Calculated properties

2H-WS2 (P63/mmc) with Sn on 4.17% of the W sites (7.7×10²⁰ cm⁻³), bulk layered crystal, periodic array of neutral dopants, at the undoped r2SCAN+rVV10 lattice; r²SCAN+rVV10 (remark: not checked against measurements); average linear lattice strain if the cell were allowed to relax 0.314 %; lattice strain Δc/c₀ at zero stress -0.401 %; basal-plane strain upon cell relaxation 0.671 %; Δa/a per unit doping concentration 4.10 Å3; calculated band gap change due to dopant-induced lattice strain alone -0.029 eV
2H-phase WS2 (P63/mmc) with 1% F-for-S substitution (dopant concentration 3.7×10²⁰ cm⁻³), bulk layered crystal, periodic array of neutral dopants, at the undoped r2SCAN+rVV10 lattice, site symmetry m; r²SCAN+rVV10 (remark: not checked against measurements; another form is close in energy, and other methods may prefer it); average linear lattice strain if the cell were allowed to relax -0.041 %; lattice strain Δc/c₀ at zero stress -0.025 %; basal-plane strain upon cell relaxation -0.050 %; Δa/a per unit doping concentration -1.13 Å3; calculated band gap change due to dopant-induced lattice strain alone -0.001 eV
bulk CdTe (F-43m) in which 6.25% of the tellurium sites are occupied by chlorine (impurity density 9.0×10²⁰ cm⁻³), neutral dopants in a periodic supercell, undoped r2SCAN+rVV10 lattice parameters; r²SCAN (remark: not checked against measurements; rough, as the carriers share unlike valleys); average linear lattice strain if the cell were allowed to relax 0.014 %; Δa/a per unit doping concentration 0.15 Å3; calculated band gap change due to dopant-induced lattice strain alone -0.001 eV
P63mc AlN containing 1.3×10²¹ cm⁻³ of Se_N substitutional defects (2.78% of N sites), periodic array of neutral dopants, at the undoped r2SCAN lattice, site symmetry m; r²SCAN (remark: not checked against measurements); average linear lattice strain if the cell were allowed to relax 0.812 %; lattice strain Δc/c₀ at zero stress 1.019 %; basal-plane strain upon cell relaxation 0.708 %; Δa/a per unit doping concentration 6.08 Å3; calculated band gap change due to dopant-induced lattice strain alone -0.207 eV